| formula | case | theory | remark | initial-state In 1s binding-energy shift (relative to its element's mean in the defect-free film) [eV] | initial-state In 1s binding-energy shift (relative to the same atom without the defect) [eV] |
|---|---|---|---|---|---|
| amorphous oxide with a metal composition of In:Ga:Zn = 10:1:1 | In atom (bonded to 4 O; to 5 O without the defect; 3.84 Å from the defect) at an O vacancy (charge +2; the missing O was bonded to 3 In; nearest metals In at 1.9 Å, In at 2.2 Å, In at 2.6 Å, In at 3.5 Å and In at 3.7 Å) | r2SCAN | not checked against measurements; a learned potential made the glass; the structure isn't a minimum in HSE06; includes a lasting rearrangement of the glass; without the cell's charged background, about 0.2 eV higher per unit of positive charge; with the core hole its sign may differ | 0.49 | 0.28 |
| amorphous oxide with a metal composition of In:Ga:Zn = 4:1:1 | In atom (bonded to 6 O; 3.63 Å from the defect) at interstitial H (charge -1; as H on metal; nearest metals In at 1.9 Å, In at 2.2 Å, In at 2.5 Å, In at 2.6 Å and Zn at 3.2 Å) | r2SCAN | not checked against measurements; a learned potential made the glass; usually not the lowest form at this charge; includes a lasting rearrangement of the glass; without the cell's charged background, about 0.2 eV higher per unit of positive charge; with the core hole its sign may differ | -0.39 | -0.12 |
| a-InZnO (In:Zn = 1:1) | In atom (bonded to 5 O; to 6 O without the defect; 2.44 Å from the defect) at an O vacancy holding one H (charge +1; as H on metal; the missing O was bonded to 1 In and 3 Zn; nearest metals Zn at 1.9 Å, Zn at 2.0 Å, Zn at 2.2 Å, In at 2.4 Å and Zn at 3.0 Å) | r2SCAN | not checked against measurements; a learned potential made the glass; without the cell's charged background, about 0.2 eV higher per unit of positive charge; with the core hole its sign may differ | -0.12 | 0.20 |
| amorphous InGaZnO4 (cooled at 270 K/ps) | In atom (neighbours O at 2.13, 2.13, 2.20 and 2.30 Å; H at 1.72 Å; nearest metal Zn at 3.19 Å; 1.72 Å from the defect) at interstitial H (charge -1; as H on metal; nearest metals In at 1.7 Å, Zn at 3.0 Å, Ga at 3.2 Å, Zn at 3.4 Å and Zn at 3.5 Å) | r2SCAN | not checked against measurements; a learned potential made the glass; usually not the lowest form at this charge; without the cell's charged background, about 0.2 eV higher per unit of positive charge; with the core hole its sign may differ | -0.01 | -0.56 |
| amorphous-phase In2O3 | In atom (neighbours O at 2.08, 2.13, 2.15, 2.18 and 2.20 Å; nearest metal In at 3.25 Å; 2.57 Å from the defect) at interstitial H (charge +1; as a hydroxyl; nearest metals In at 2.6 Å, In at 2.6 Å, In at 2.7 Å, In at 3.1 Å and In at 3.3 Å) | r2SCAN | not checked against measurements; a learned potential made the glass; without the cell's charged background, about 0.2 eV higher per unit of positive charge; with the core hole its sign may differ | 0.14 | 0.38 |
| amorphous oxide with a metal composition of In:Ga:Zn = 3:1:2 | In atom (with a share of the trapped electrons; neighbours O at 2.22, 2.25, 2.28 and 2.35 Å; nearest metal In at 3.03 Å; 1.52 Å from the defect) at an O vacancy (charge 0; the missing O was bonded to 2 In and 1 Ga; nearest metals In at 1.5 Å, In at 1.6 Å, Ga at 2.9 Å, Ga at 3.1 Å and In at 3.4 Å) | r2SCAN | not checked against measurements; a learned potential made the glass; it may ionize in a larger cell; includes a lasting rearrangement of the glass; with the core hole its sign may differ | 0.37 | 0.30 |
| amorphous oxide with a metal composition of In:Ga:Zn = 2:2:1 | In atom (bonded to 5 O; 3.41 Å from the defect) at interstitial H (charge -1; as H on metal; nearest metals In at 1.8 Å, Ga at 1.9 Å, Zn at 3.3 Å, In at 3.4 Å and In at 3.4 Å) | r2SCAN | not checked against measurements; a learned potential made the glass; usually not the lowest form at this charge; includes a lasting rearrangement of the glass; without the cell's charged background, about 0.2 eV higher per unit of positive charge; with the core hole its sign may differ | 0.01 | 0.00 |
| amorphous oxide with a metal composition of In:Ga:Zn = 2:1:1 | In atom (with a share of the trapped electrons; neighbours O at 2.17, 2.21, 2.25 and 2.26 Å; nearest metal Ga at 2.75 Å; 1.69 Å from the defect) at an O vacancy (charge 0; the missing O was bonded to 1 In, 1 Ga and 1 Zn; nearest metals Ga at 1.5 Å, In at 1.7 Å, Zn at 2.0 Å, Ga at 3.1 Å and Zn at 3.5 Å) | r2SCAN | not checked against measurements; a learned potential made the glass; with the core hole its sign may differ | 0.58 | 0.50 |